Compound & Space group & System & Theory & Remark & Result \\
\hline
amorphous InGaZnO4 (cooled at 270 K/ps) & - & O atom (bonded to 3 In; 3.35 Å from the defect) at interstitial H (charge -1; as a hydroxyl; nearest metals Ga at 2.3 Å, Ga at 2.8 Å, In at 3.3 Å, In at 3.3 Å and In at 3.6 Å) & r²SCAN & not checked against measurements; a learned potential made the glass; metals trap two of the electrons, and in HSE06 such forms are almost never as stable as charge +1; without the cell's charged background, about 0.2 eV higher per unit of positive charge; with the core hole its sign may differ & O 1s binding energy shift in the initial-state approximation, relative to the O mean in the pristine film -0.62 eV; initial-state contribution to the O 1s binding energy shift, referenced to the same atom with no defect present -0.03 eV \\
Al8Mo3 & C2/m & - & r²SCAN & not checked against measurements; it has a gap in HSE06, so may be no metal & Sharvin conductance per unit area through the (001) plane 0.0176 ×10¹⁵ S/m²; Sharvin conductance per unit area through the (100) plane 0.0192 ×10¹⁵ S/m²; Sharvin conductance per unit area through the (010) plane 0.0131 ×10¹⁵ S/m²; Sharvin conductance per unit area through the (110) plane 0.0140 ×10¹⁵ S/m²; Sharvin conductance per unit area through the (101) plane 0.0190 ×10¹⁵ S/m²; Sharvin conductance per unit area through the (011) plane 0.0138 ×10¹⁵ S/m² \\
cubic boron nitride & - & lithium interstitial (Li_i), q = +1, no scattering by free electrons or holes & HSE06 (partly with r²SCAN force constants) + T-matrix and Boltzmann transport & the same calculation in r2SCAN missed its lab check on dopants that give free carriers; the defect's scattering is probably a little low & 300 K lattice thermal conductivity at a defect density of 1E17 cm-3 905 W/(m·K); κ_lat(300 K) at a defect concentration of 1×10¹⁸ cm⁻³ 901 W/(m·K); κ_lat(300 K) at a defect concentration of 1×10¹⁹ cm⁻³ 868 W/(m·K); κ_L at room temperature with 1 × 10²⁰ defects/cm³ 686 W/(m·K); lattice thermal conductivity at room temperature for a defect concentration of 1 × 10²¹ cm⁻³ 366 W/(m·K) \\
F-terminated amorphous Al2O3 (7.2 F nm⁻²) & - & surface O atom (bonded to 2 Al, and to Hf of the adsorbate; 2.1 Å below the adsorbate-free surface's top heavy atom) beside intact adsorbed HfCl4, adsorbate coverage of 0.90 per nm² & r²SCAN on r²SCAN+rVV10 geometries & one small patch, and a learned potential made the glass; the surface is metastable, as it has a lower form; at best metastable, as a reacted form is lower & initial-state Bader charge of O (no core hole) -1.61 e; Q_Bader of O (final state, incl. core-hole charge) -0.92 e \\
amorphous In-Ga-Zn-O (In:Ga:Zn = 2:1:2) & - & O atom (bonded to 1 In and 2 Ga; 3.79 Å from the defect) at interstitial H (charge -1; as H on metal; nearest metals Zn at 1.7 Å, Zn at 1.7 Å, In at 2.7 Å, In at 3.2 Å and Zn at 3.4 Å) & r²SCAN & such values missed their lab check; a learned potential made the glass; usually not the lowest form at this charge & ¹⁷O C_Q 5.05 MHz; EFG asymmetry parameter η 0.58 \\
Zn_Ti at the (011) twin boundary in C54 TiSi2 & - & area per solute 1.13 nm², axis convention a < b < c & r²SCAN & not checked against measurements; the fracture surfaces are metastable & Rice-Wang change in work of separation per solute atom, solute at its most stable site on either fracture surface (negative if embrittling) -2.05 eV; ΔW_sep (solute at its lowest-energy fracture-surface site) -0.29 J/m²; fracture-surface segregation energy, lowest over the sites of both surfaces, relative to substitutional solute in bulk TiSi2 (negative = attractive) -2.69 eV \\
reaction Ti(N(CH3)2)Cp(NH)* → Ti(HN(CH3)2)CpN* on N/Ti-terminated TiN(100) & - & - & rev-vdW-DF2 & this method missed its lab check; further bonds break past the saddle & activation barrier relative to the adsorbed reactant 2.35 eV \\
amorphous In-Ga-Zn-O (In:Ga:Zn = 3:1:1) & - & O atom (bonded to 2 In, 1 Ga and 1 Zn; 2.87 Å from the defect) at an O vacancy (charge 0; the missing O was bonded to 1 In and 2 Ga; nearest metals Ga at 1.6 Å, In at 1.7 Å, Ga at 2.4 Å, Zn at 2.6 Å and In at 3.4 Å) & LAK on r²SCAN geometries & such values missed their lab check; a learned potential made the glass & ¹⁷O C_Q 2.99 MHz \\
gaseous BH3(NH3)⁺ & - & doublet, cation of: amminetrihydridoboron & ωB97X-D3(BJ) & - & ZPE 1.841 eV; min. harmonic vib. freq. 164 cm-1; max. harmonic vib. freq. 3516 cm-1 \\
Si4O5N2 layer on Si(001) & - & Si dangling bond (backed by three Si, a model of the Pb1 centre) near the interface, 1.0 Å into the Si from interface 2, total charge 0, reaction: Si-H → bare Si + H in a nearby bond & HISS + transition-state theory with a kT/h prefactor & one path at one site in one model; the products have a lower arrangement; the same calculation in HSE06 missed its lab check & log10 k_−1 (k_−1 in s⁻¹, reverse step, ZPE-corrected) at 125 °C 8.0; log10 k_−1 (k_−1 in s⁻¹, reverse step, ZPE-corrected) at 400 °C 10.2 \\
adsorbed AlH2(CH3CH(CH3)O) on Al3Ti(110) with Al termination & - & - & optB88-vdW//rev-vdW-DF2 & the same calculation in rev-vdW-DF2 missed its lab check & adsorption energy E_ads (negative = bound) -2.39 eV; energy of formation from Al(s), CH4(g), H2O(g) and H2(g) -0.43 eV \\
H_i defect in amorphous In-Zn oxide, cation ratio In:Zn = 1:5 & - & charge: -1, H–Zn bonds: 1.63 Å and 1.67 Å, nearest O to H: 2.56 Å & r²SCAN & a learned potential made the glass; this method's wavenumbers just missed their lab check & maximum harmonic vibrational wavenumber of H 1598 cm-1; Bader charge on H -0.41 e \\
aqueous conversion of [In(C7H5O3)(OH)(H2O)4]⁺ (octahedral, singlet, ligand bound by 1 carboxyl O, protonated at phenolic O) to [In(C7H4O3)(H2O)4]⁺ (octahedral, singlet, ligand bound by 1 carboxyl O and 1 phenolic O) & - & balanced by liquid water; ligand, in any protonation state: salicylate & r²SCAN-D4/SMD//B3LYP-D4 with no outer waters & not checked against measurements & standard free energy change ΔG° at 25 °C 9.1 kJ mol⁻¹ \\
amorphous In-Ga-Zn-O (In:Ga:Zn = 1:1:2) & - & In atom (bonded to 5 O; to 6 O without the defect; 2.53 Å from the defect) at an O vacancy holding one H (charge -1; as H on metal; the missing O was bonded to 1 In, 1 Ga and 2 Zn; nearest metals Zn at 1.9 Å, Zn at 1.9 Å, In at 2.5 Å, Ga at 2.9 Å and In at 3.4 Å) & r²SCAN & such values missed their lab check, which had only other elements; a learned potential made the glass; it may ionize in a larger cell; metals trap two of the electrons, and in HSE06 such forms are almost never as stable as charge +1; includes a lasting rearrangement of the glass & nuclear quadrupole interaction constant C_Q(¹¹⁵In) -342 MHz; EFG asymmetry parameter η 0.36 \\
reaction N(CH3)2* + NH3* → HN(CH3)2* + NH2* on Mo/N-terminated β-Mo2N(001) & - & - & harmonic transition-state theory on RPBE//rev-vdW-DF2 & the program warned about an electronic state & common logarithm of the rate constant of the forward reaction in s⁻¹ per site, at 200 °C and unit coverages 12.4; common logarithm of the rate constant of the forward reaction in s⁻¹ per site, at 300 °C and unit coverages 12.3; common logarithm of the rate constant of the forward reaction in s⁻¹ per site, at 400 °C and unit coverages 12.3 \\
C–H activation step C5H6(a) → C5H5(a) + H(a) on ruthenium (0001) & - & - & harmonic transition-state theory on RPBE//rev-vdW-DF2 & - & log10 of the forward rate constant in s⁻¹ at 200 °C 10.8; log10 of the forward rate constant in s⁻¹ at 300 °C 11.3; log10 of the forward rate constant in s⁻¹ at 400 °C 11.6; log10(k_rev/s⁻¹) at 300 °C, per site at unit coverages 4.7; log10 of the reactive sticking coefficient at 300 °C 0.0 \\
Mo (molybdenum) & #229 & freestanding 0.45 nm thick membrane with (110) surface orientation, made, 2-atomic-layer-thick film & PBEsol on rescaled r²SCAN geometries & - & DOS at E_F 0.983 states/(eV atom) \\
Co_Sc substitution at the CSL Σ3 (112)[1-10] symmetric tilt boundary in Al3Sc with the L1_2 structure & - & replacing Sc at the grain-boundary plane, solute density 1/1.64 nm⁻² & r²SCAN & not checked against measurements; the solute relaxes over 1 Å off that site & segregation energy from substitutional solution in the Al3Sc bulk (negative when the solute is bound) -0.93 eV \\
amorphous In-Ga-Zn-O (In:Ga:Zn = 4:2:3) & - & O atom (neighbours Ga at 1.87 Å (which has 3 O), Zn at 2.08 Å (5 O), In at 2.12 Å (6 O), In at 2.28 Å (6 O); 3.2 Å from the defect) at an O vacancy (charge +1; the missing O was bonded to 1 In, 1 Ga and 1 Zn; nearest metals Ga at 1.9 Å, Zn at 2.4 Å, In at 2.5 Å, Zn at 2.9 Å and In at 3.5 Å) & HSE06 on r²SCAN geometries & not checked against measurements; a learned potential made the glass; it may ionize in a larger cell; this form is never the stable one in HSE06 & isotropic ¹⁷O hyperfine constant a_iso -53.8 MHz; oxygen-17 principal hyperfine parameter A of smallest magnitude -45.4 MHz; ¹⁷O HFC tensor principal value of intermediate magnitude -46.0 MHz; oxygen-17 principal hyperfine parameter A of largest magnitude -70.0 MHz \\
ISF on (111) in a chemically disordered fcc Au0.917Pt0.083 alloy & - & in the absence of segregation & r²SCAN & rough & expansion perpendicular to the fault plane 0.05 Å \\
β-Si3N4(10-10) with 4.5 × 10^14 cm⁻² NH2 and 4.5 × 10^14 cm⁻² NH & - & etch step (*N)2SiF2 + HF(g) + NH3(g) → (*N)SiF3 + *NH + NH3(g) (HF breaking the Si-N back bond, with NH3 as the proton's relay; once the site has reacted with 1 HF), 1.32 nm² supercell & ωB97M-V//r²SCAN+rVV10 with a CCSD(T) cluster correction & r2SCAN+rVV10 missed its lab check on barriers; a higher saddle may lie on the way; a lower path may exist; the saddle covers only part of the step & intrinsic barrier from the adsorbed state 1.13 eV; apparent activation barrier relative to the separated reactants -0.10 eV; reverse barrier from the adsorbed products 1.22 eV \\
non-crystalline Ta2O5 with 4.7 surface OH groups per square nanometer & - & HfCl4 adsorbed on a full inhibitor layer of trimethoxy(propyl)silane (bound by Si(nPr)(OMe)3 + H* → SiC5H13O2* + CH4O; 1.6 per nm²), less one molecule per cell,, surface cell area 1.27 nm² & transition-state theory on HSE06-D3(BJ)//r²SCAN+rVV10 & not checked against measurements; one patch of a glass that a learned potential made; the slab has a lower form; with estimated vibrations & activation energy for molecular desorption from the Arrhenius equation at 250 °C 1.92 eV; base-10 logarithm of the rate constant for desorption of the intact molecule in s⁻¹ at 150 °C -4.1; base-10 logarithm of the rate constant for desorption of the intact molecule in s⁻¹ at 250 °C 0.2; base-10 logarithm of the rate constant for desorption of the intact molecule in s⁻¹ at 350 °C 3.2 \\
N-decorated O vacancy near the interface of amorphous HfO2 on amorphous In2O3 & - & at a depth of 1.3 Å in amorphous In2O3 from interface 1 & HSE & one site in one model & total spin magnetic moment (q = +4) 1 Bohr magnetons; shortest interatomic distance from the N atom to a bonded neighbour, O, charge state +4 1.306 Å; IAO atomic charge of N for the defect in charge state +4 0.12 e; highest Hirshfeld atomic spin density, on N, q = +4 0.59 Bohr magnetons \\
interstitial O2 in amorphous InGaZnO_x (In:Ga:Zn = 5:1:3) & - & site beside a cavity, triplet O2 when q = 0, metal-bonded through only one O, O–In bond length 2.59 Å & HISS & a learned potential made the glass; not checked against measurements, and a related check on crystals missed; one site in one model & (0/-2) charge transition level below the CBM 0.60 eV; (0/-1) charge transition level below the CBM 0.87 eV; (-1/-2) charge transition level below the CBM 0.32 eV \\
amorphous In-Ga-Zn-O (In:Ga:Zn = 2:2:1) & - & O atom (bonded to 1 In, 1 Ga and 1 Zn; 3.82 Å from the defect) at interstitial H (charge -1; as H on metal; nearest metals Ga at 1.6 Å, In at 2.5 Å, Zn at 3.3 Å, Zn at 3.3 Å and In at 3.3 Å) & r²SCAN & not checked against measurements; a learned potential made the glass; usually not the lowest form at this charge; without the cell's charged background, about 0.2 eV higher per unit of positive charge; with the core hole its sign may differ & O 1s binding energy shift in the initial-state approximation, relative to the O mean in the pristine film -0.21 eV; initial-state contribution to the O 1s binding energy shift, referenced to the same atom with no defect present 0.00 eV \\
SiFN(CH3)2 adsorbed on Si-terminated MnP-type RhSi(011) (axes b < a < c) & - & - & rev-vdW-DF2 & this method missed its lab check & formation energy w.r.t. CH4(g), NH3(g), SiH4(g), HF(g) and H2(g) -1.71 eV \\
4H-SiC & P63mc & Ru on C's site, on the 2a site with 4 Si neighbours at a mean 1.89 Å & r²SCAN with HSE06 band edges & less sure for a partly filled d or f shell; a charge may not be stable; the host's gap may be too narrow & (0/-1) charge transition level above the VBM 2.95 eV; (0/-1) charge transition level below the CBM 0.19 eV; (-1/-2) charge transition level above the VBM 3.04 eV; (-1/-2) charge transition level below the CBM 0.10 eV \\
the gas-phase dissociation TaOI → TaO + I & - & - & B2GP-PLYP-D3(BJ)//ωB97X-D3(BJ) & not checked against measurements; includes a large, rough spin-orbit shift; a ground state's spin is unsure & 0 K bond dissociation energy 3.00 eV \\
bare (110)-oriented tungsten surface & - & Zn atom (in C2H5Zn; bonded to C, and to 3 W of the surface) of reacted ZnEt2 (split into C2H5Zn (on W) and C2H5 (on W)), adsorbate coverage of 0.88 per nm² & r²SCAN on r²SCAN+rVV10 geometries & other products may be lower & initial-state Bader charge of Zn (no core hole) 0.25 e; Q_Bader of Zn (final state, incl. core-hole charge) 0.45 e; Bader electron gain ΔN of the adsorbate in response to core ionization (overestimates the transferred charge) 0.85 \\
a regular Si-O bond near the interface of amorphous La2O3 on amorphous SiO2 & - & 2.7 Å into the amorphous SiO2 from interface 1, total charge 0, reaction: Si-O + H2O → Si-OH + H-O & HISS & one path at one site in one model; more than one step, with one saddle converged; not checked against measurements & E_TS − E(site⁰) − E(H2O, gas) 0.93 eV \\
gas-phase reaction TeH(OtBu) → Te + tBuOH & - & - & r²SCAN-D4//PBE0-D3(BJ) & not checked against measurements; the products need a change of spin & ΔH‡_298K for a single step 146.1 kJ mol⁻¹ \\
aqueous conversion of [Ce(C6H4O2)(H2O)7]⁺ (tricapped trigonal prismatic, doublet, ligand bound by 2 phenolic O) to [Ce(C6H4O2)(H2O)5]⁺ (capped trigonal prismatic, doublet, ligand bound by 2 phenolic O) & - & balanced by liquid water; ligand, in any protonation state: catecholate & r²SCAN-D4/SMD//B3LYP-D4 with no outer waters & not checked against measurements; Ce's f orbital was held fixed, which can move it by several kJ/mol & standard free energy change ΔG° at 25 °C -8.4 kJ mol⁻¹ \\